Simulation summary

At the r2SCAN+rVV10 level, Mg2Ga2Se5 in bilayer form (remark: this method failed a lab check: work of separation) shows an ideal work of separation of 0.255 J/m^2.
According to r2SCAN+rVV10, the triclinic CaGe2O5(010)/tetragonal Ba2ZnN2(110) interface has a work of separation W_sep of 1.10 J/m^2, a shortest nearest-neighbour distance across the interface of 1.90 Å and an interface dipole Δ of 1.71 eV.